DFT results

We ran r²SCAN+rVV10 on Tl3TaSe2S2 in Fmm2 and found that its hole eff. mass (a direction) is 0.36 m_e, its hole eff. mass (c direction) is 0.78 m_e and its effective hole mass parallel to b is 1.9 m_e.
We ran r²SCAN+rVV10 on La2SnCl2 in P-3m1 and found that its in-plane (ab) hole effective mass is 0.74 m_e and its hole eff. mass (c direction) is 4.7 m_e.
We ran DFT-r2SCAN on NaClF2 in R-3m and found that its in-plane (ab) hole effective mass is 3.0 m_e and its hole eff. mass (c direction) is 8.1 m_e.
We ran DFT-r2SCAN on GaRuSbO6 in P4_2nm and found that its in-plane (ab) hole effective mass is 7.6 m_e and its hole eff. mass (c direction) is 0.94 m_e.
We ran DFT-r2SCAN on LiSr2B5O10 in P2_1/m and found that its effective mass of holes at an angle of 4° to [101] is 2.9 m_e, its effective hole mass parallel to b is 5.0 m_e and its effective mass of holes at an angle of 18° to [10−1] is 28 m_e.
When Rb2Cu2PaTe4 in C2/m is calculated with r²SCAN+rVV10, the effective hole mass parallel to b is 49 m_e.
When C8H8Cd2N16 in P21/c is calculated with r²SCAN+rVV10, the effective hole mass parallel to b is 9.3 m_e and the mh at 9° to the (100) plane normal is 19 m_e.
We ran DFT-r2SCAN on CsIrTaO6 in Imma and found that its hole eff. mass (c direction) is 5.3 m_e, its effective hole mass parallel to b is 6.5 m_e and its hole eff. mass (a direction) is 8.8 m_e.
When LaY7O12 in C2/c is calculated with DFT-r2SCAN, the hole eff. mass (c direction) is 2.9 m_e, the effective hole mass parallel to b is 5.3 m_e and the effective mass of holes normal to the (100) plane is 6.1 m_e.
We ran r²SCAN+rVV10 on Rb3AlBi2 in Ibam and found that its hole eff. mass (c direction) is 0.57 m_e, its hole eff. mass (a direction) is 0.83 m_e and its effective hole mass parallel to b is 32 m_e.
When C10H20N2NiS4 in P2_1/c is calculated with r²SCAN+rVV10, the hole eff. mass (a direction) is 4.2 m_e.
We ran DFT-r2SCAN on NaCuTiS3 in Pnma and found that its effective hole mass parallel to b is 0.45 m_e and its hole eff. mass (c direction) is 1.5 m_e.